Simulation summary

Mg2Au (space group Pnma), neutral Au-on-Mg antisite (site 1 of 2), 24-atom cell; PBEsol; DOS within ~0.4 eV of E_F 0.319 states/eV per atom
Zn3Sr4Si (space group Pmm2), neutral zinc vacancy (site 2 of 3), 32-atom cell; r2SCAN; DOS within ~0.4 eV of E_F 0.739 states/eV per atom
MnZr3Sc3Sb2 (space group P-62m), rhenium atom occupying a manganese lattice site, 25% Re; BLYP; DOS within ~0.4 eV of E_F 1.111 states/eV per atom; spin polarization near the Fermi level 10.13 %; net spin magnetisation per cell 5.47 μB; maximum local spin moment 1.864 μB
PdCu2GeSe4 (space group I-42m), antimony atom occupying a selenium lattice site, 1 in 16; HSE06; DOS within ~0.4 eV of E_F 0.244 states/eV per atom
Zr3SSe4Te (space group P3m1), neutral tellurium-on-selenium antisite defect (site 3 of 4), 36-atom cell; rev-vdW-DF2; DOS within ~0.4 eV of E_F 0.179 states/eV per atom
Ga2MnTa3C2 (space group P3m1); r2SCAN; DOS within ~0.4 eV of E_F 0.315 states/eV per atom; spin polarization near the Fermi level -19.06 %; maximum local spin moment 3.038 μB
Sc3Se (space group Pnma), neutral selenium vacancy, 32-atom cell; LDA; DOS within ~0.4 eV of E_F 1.236 states/eV per atom
La2Pt3AgSi4 (space group P-4m2), neutral Si-on-Pt antisite (5-fold site), 40-atom cell; HSEsol; DOS within ~0.4 eV of E_F 0.311 states/eV per atom
WNb4HfC4 (space group P-1), neutral carbon vacancy (next to 2 Hf, 3 Nb and 1 W), 30-atom cell; HISS; DOS within ~0.4 eV of E_F 0.298 states/eV per atom
L12 zirconium trialuminide, neutral zirconium vacancy, 32-atom cell; N12; DOS within ~0.4 eV of E_F 0.339 states/eV per atom
PtZr2Ge2 (space group P4/mbm), neutral platinum vacancy, 30-atom cell; r2SCAN (remark: doubtful: the average over energy may be far from the value at the Fermi level itself, and can even change the other way); DOS within ~0.4 eV of E_F 0.487 states/eV per atom
ordered Hf0.5Ti1.5AlC (space group P3m1), niobium atom occupying a titanium lattice site (site 3 of 3), 1 in 12; r2SCAN; DOS within ~0.4 eV of E_F 0.348 states/eV per atom
La4SbP2Se (space group P2/m); PBEsol; DOS within ~0.4 eV of E_F 0.314 states/eV per atom
MgFeBi2O6 (space group R3), Sb substituting for Bi (site 2 of 2), 1 in 8; v2-sregTM; DOS within ~0.4 eV of E_F 0.205 states/eV per atom; spin polarization near the Fermi level -51.56 %; net spin magnetisation per cell 15.96 μB; maximum local spin moment 3.961 μB
AgPd3La2Ge4 (space group P-4m2), neutral germanium-on-palladium antisite defect (5-fold site), 30-atom cell; HSE06; DOS within ~0.4 eV of E_F 0.350 states/eV per atom
Sr2TiPd3As4 (space group P-4m2); HSE06; DOS within ~0.4 eV of E_F 0.326 states/eV per atom